Simulation summary

otherwise H-passivated 4H-SiC(0001) surface with bilayer-high steps, reaction BH3(g) → BH2* + H* (dissociative adsorption; BH2 goes to the C atom and H to the Si atom) at an atom of a step's edge and the lower terrace's nearest (bare C and bare Si), A = 2.62 nm² per surface cell by r2SCAN+rVV10 → B-C internuclear distance across the new bond in the optimized product structure 1.55 angstrom, H-Si internuclear distance across the new bond in the optimized product structure 1.49 angstrom